Computed values

compound  space group  case  theory  result  observed
YSc2AlN4  C2/m, #12  -  r2SCAN  a-axis lattice constant 10.58 Å; b 3.188 Å; length of lattice vector c 5.576 Å  -
ordered Sr0.5Ca0.5S0.5Se0.5  R3m, #160  -  r2SCAN  a-axis lattice constant 4.231 Å; length of lattice vector c 20.77 Å  -
stannite copper cadmium germanium selenide  -  -  PBEsol  a-axis lattice constant 5.731 Å; length of lattice vector c 11.02 Å  a = 5.748, c = 11.053 Å (α, stannite type)
Mo3Al8  C2/m  Li substituting for Al (site 4 of 4), 1 in 24  r2SCAN  a-axis lattice constant 9.158 Å; b 3.653 Å; length of lattice vector c 9.956 Å; average distance from the dopant site to its 12 nearest neighbors 2.743 Å; ΔV_atom/V_atom -0.541 %  -
Pd6CuZn2  Fmmm, #69  -  r2SCAN  a-axis lattice constant 4.047 Å; b 10.34 Å; length of lattice vector c 12.13 Å; mass density 10.90 g/cm³; average distance from each atom to its closest neighbor 2.576 Å; shortest interatomic contact 2.563 Å  -
Ti2TaGe  P4/mmm, #123  Pb-for-Ge substitution, site fraction 1/8  r2SCAN  a-axis lattice constant 3.359 Å; length of lattice vector c 5.902 Å; average distance from the dopant site to its 10 nearest neighbors 2.875 Å; ΔV_atom/V_atom 1.844 %  -
MgSc2SnO6  R3, #146  Ag-for-Mg substitution, site fraction 1/4  r2SCAN  a-axis lattice constant 5.325 Å; length of lattice vector c 14.31 Å; average distance from the dopant site to its 6 nearest neighbors 2.279 Å; ΔV_atom/V_atom 1.940 %  -
Ta2RuCo5  Cmmm, #65  Ag-for-Ru substitution, site fraction 1/4  r2SCAN  a-axis lattice constant 7.349 Å; b 7.290 Å; length of lattice vector c 3.665 Å; average distance from the dopant site to its 12 nearest neighbors 2.640 Å; ΔV_atom/V_atom 0.636 %  -
NiAs-type IrSb  -  Cu-for-Ir substitution, site fraction 1/24  r2SCAN  a-axis lattice constant 4.038 Å; length of lattice vector c 5.540 Å; average distance from the dopant site to its 8 nearest neighbors 2.737 Å; ΔV_atom/V_atom 0.073 %  -
GeBi4STe6  P-3m1  Cl substituting for Te (site 3 of 3), 1 in 18  r2SCAN+rVV10  a-axis lattice constant 4.335 Å; length of lattice vector c 23.82 Å; average distance from the dopant site to its 6 nearest neighbors 3.195 Å; ΔV_atom/V_atom 0.376 %  -
Ba2CaAl2As4  P-1, #2  -  r2SCAN  a-axis lattice constant 4.146 Å; b 7.810 Å; length of lattice vector c 8.272 Å  -
Sc4Pd2NiZn  R-3m  -  r2SCAN  a-axis lattice constant 4.629 Å; length of lattice vector c 22.63 Å; mass density 6.131 g/cm³; average distance from each atom to its closest neighbor 2.779 Å; shortest interatomic contact 2.730 Å  -
Ta3Mo5C4N4  Cm, #8  P-for-C substitution (site 3 of 3), site fraction 1/8  r2SCAN  a-axis lattice constant 10.18 Å; b 5.902 Å; length of lattice vector c 5.780 Å; average distance from the dopant site to its 6 nearest neighbors 2.341 Å; ΔV_atom/V_atom 2.572 %  -
RuAl3  P4_2/mnm, #136  Si-for-Al substitution (9-fold site), site fraction 1/24  r2SCAN  a-axis lattice constant 6.488 Å; length of lattice vector c 6.510 Å; average distance from the dopant site to its 9 nearest neighbors 2.768 Å; ΔV_atom/V_atom -0.709 %  -
Heusler MnCo2Si  -  Sc-for-Co substitution, site fraction 1/16  r2SCAN  a-axis lattice constant 5.647 Å; average distance from the dopant site to its 8 nearest neighbors 2.564 Å; ΔV_atom/V_atom 3.422 %  -
Sc3Zr  P-6m2, #187  Hf-for-Zr substitution, site fraction 1/9  r2SCAN  a-axis lattice constant 3.303 Å; length of lattice vector c 10.34 Å; average distance from the dopant site to its 12 nearest neighbors 3.224 Å; ΔV_atom/V_atom -0.157 %  -